Within PBE+D3, ordered In0.125Al0.875P (space group R3m) is found to have a hole mass (harmonic mean over directions) of 0.402 m_e.
Al1 In3 N6 Sc2 (space group Fmmm) was studied in DFT-PBE (remark: doubtful), where its hole mass (harmonic mean over directions) equals 0.611 m_e.